BaNi2As2 in #12, +2% biaxial strain in the (001) plane by GGA-PBE -> electronic density of states near the Fermi level (within about 0.2 eV) 0.756 states/eV per atom, ΔE vs. the undeformed cell 5.440 meV per atom, ⟨σ_∥⟩ (tension positive) 2.287 GPa